Bi$_3$GaAl$_2$Rb$_3$H$_3$ (R3) by PBEsol → hole effective mass (harmonic mean over directions) 0.057 m₀, polycrystalline shear modulus in the Voigt-Reuss-Hill approximation 14.68 GPa, Hill-averaged Young's modulus 36.49 GPa, maximum zone-centre phonon frequency ω$_{max}$ of the modelled cell 1553 cm^-1, mixing enthalpy with respect to P3m1 RbGaBiH and P3m1 RbAlBiH 1.886 meV atom⁻¹, Poisson's ratio ν$_H$ in the Hill approximation 0.243
K6OTe2 (Fm-3m) by PBEsol → hole effective mass (harmonic mean over directions) 0.635 m₀, polycrystalline shear modulus in the Voigt-Reuss-Hill approximation 8.93 GPa, Hill-averaged Young's modulus 22.12 GPa, elastic stiffness coefficient c$_{11}$ 27.42 GPa, elastic stiffness coefficient c$_{12}$ 7.39 GPa
LiNaS (F$\bar{4}$3m) by LDA → hole effective mass (harmonic mean over directions) 0.848 m₀
ordered Sc$_{0.5}$Al$_{0.5}$N (R3m), at a pressure of 16 GPa by r2SCAN (remark: doubtful) → hole effective mass (harmonic mean over directions) 3.526 m₀
Ca3GaAsO3 (P63/mmc) by LDA → hole effective mass (harmonic mean over directions) 0.549 m₀
HgLi$_2$SiSe$_4$ (I$\bar{4}$) by LDA (remark: doubtful) → hole effective mass (harmonic mean over directions) 0.483 m₀
Na2InI3 (Immm) by TASK → hole effective mass (harmonic mean over directions) 0.591 m₀
LuLaCsF$_7$ (Amm2) by SOGGA (remark: doubtful) → hole effective mass (harmonic mean over directions) 6.789 m₀
Bi$_2$Sn$_2$STe$_4$ (P$\bar{3}$m1) by r²SCAN+rVV10 → hole effective mass (harmonic mean over directions) 0.137 m₀
In$_2$YKI$_3$Cl$_3$ (P1) by r²SCAN+rVV10 (remark: doubtful) → hole effective mass (harmonic mean over directions) 0.989 m₀
AlBiS$_3$ (P2$_1$/m) by r2SCAN → hole effective mass (harmonic mean over directions) 0.507 m₀
B$_5$P$_2$AsBiSb (P1) by r2SCAN → hole effective mass (harmonic mean over directions) 0.288 m₀, maximum zone-centre phonon frequency ω$_{max}$ of the modelled cell 734.7 cm^-1, mixing enthalpy with respect to C2 B$_5$P$_2$AsSb$_2$ and C2 B$_5$P$_2$AsBi$_2$ 0.781 meV atom⁻¹